* rhombohedral BaTiO$_{3}$, gadolinium substitutional on titanium (Gd$_\text{Ti}$): r2SCAN with HSE06 band edges (remark: the host's gap is unsure; the carriers probably lie mostly on the host's atoms; this method missed its lab check; 4f levels left out) transition level (+/-) above E$_{v}$ 0.54 eV, transition level (+/-) below E$_{c}$ 3.42 eV
* aqueous-phase Hf–O bond scission in the cluster model Hf(OH)$_{3}$–OAl(OH)$_{2}$(H$_{2}$O) of doped or mixed HfO$_{2}$, etchant H$_{2}$O$_{2}$ with its O–O bond unbroken, microsolvated by 3 extra waters, 1 mol/L etchant, metal binds the entering ligand first: PBE0-D3(BJ)/SMD//B3LYP-D4 (remark: this method missed its lab check; includes the metal's uptake of water; the metal may hold too few waters; forms with a further bridge, which can be much lower, were left out) relative Gibbs energy of TS1 (Hf-O formation, 25 °C, separated reactants taken as zero) -37.5 kJ mol⁻¹, ΔG(separated reactants → TS3) at 25 °C with 3 H transfers in TS3 -53.6 kJ mol⁻¹
* ethanoic acid adsorbed on the clean (100) face of ZrN, molecular adsorption, coverage 0.73 nm⁻²: rev-vdW-DF2 (remark: at best metastable, as a reacted form is lower in r2SCAN+rVV10) min. d(O–Zr), adsorbate O to surface Zr 2.08 Å
* Rh in place of one Nb atom 3.3 Å below the Si-terminated NbSi2(10-12) surface: rev-vdW-DF2 (remark: this method missed its lab check on pure metals) E$_{sub}$ (Rh replacing Nb, solid Rh and Nb as references) 0.55 eV, segregation energy ΔE$_{seg}$ referenced to a like site 4.1 Å beneath the surface (negative values favour this site) -0.34 eV
* adlayer of MeCp on Al-terminated D023-ZrAl3(110), lateral cell area: 2.45 nm²: RPBE//rev-vdW-DF2 (remark: not checked against measurements) mean reaction energy per adsorbate for forming the adlayer from CH$_{4}$(g) and H$_{2}$(g), at 0.4 nm⁻² 6.82 eV, mean reaction energy per adsorbate for forming the adlayer from CH$_{4}$(g) and H$_{2}$(g), at 0.8 nm⁻² 6.93 eV, mean reaction energy per adsorbate for forming the adlayer from CH$_{4}$(g) and H$_{2}$(g), at 1.2 nm⁻² 6.90 eV, mean reaction energy per adsorbate for forming the adlayer from CH$_{4}$(g) and H$_{2}$(g), at 1.6 nm⁻² 6.95 eV, mean reaction energy per adsorbate for forming the adlayer from CH$_{4}$(g) and H$_{2}$(g), at 2.0 nm⁻² 6.98 eV, mean reaction energy per adsorbate for forming the adlayer from CH$_{4}$(g) and H$_{2}$(g), at 2.4 nm⁻² 7.13 eV
* clean Ni(111) surface, surface Ni atom (bonded to H and 9 Ni, and to C of the adsorbate; level with the adsorbate-free surface's top heavy atom; one of 2 alike) beside the adsorbed product of the step ZnEt2 → ZnEt* + Et*, surface coverage 1.20 nm⁻²: RPBE ΔSCF on r2SCAN+rVV10 geometries (remark: its lab check passed, but had no case like this; its calibration, in a metal, may not carry over; the product may have lower forms; about the mean of a spin-split line) binding energy of the Ni 2p3/2 photoemission line (zero at the Fermi level, calibrated using one measured line) 851.91 eV
* amorphous phase of Si$_{4}$O$_{5}$N$_{2}$, reaction Si-O + HBr → Si-Br + H-O of one molecule with one Si-O bond, molecule in place ahead of cleavage of one typical 1.66 Å bond, between the attacked Si center with 3 O and 1 N ligands and a leaving O shared by 2 Si at an angle of 93 degrees: r2SCAN+rVV10 (remark: a learned potential made the glass) leaving-group distance d(Si–O_lg) at the attacked Si 1.66 Å, r(Si_attacked–Br_molecule) 3.23 Å, interatomic distance between the reacting molecule's Br and the migrating H 1.44 Å, O(leaving)–H(transferred) distance 2.91 Å
* Ir(111), with a quarter layer of O in fcc hollows (2×2), F atom (bonded to C; one of 6 alike) of intact adsorbed hexafluoroacetylacetone (enol), coverage 0.98 per nm²: PBEsol ΔSCF on r2SCAN+rVV10 geometries (remark: not checked against measurements; a bond of the surface opens) core-level F 1s binding-energy shift (relative to F bonded to C in gaseous Hhfac, a mean over 6 such atoms, after adding the adsorbate-free surface's work function) -1.91 eV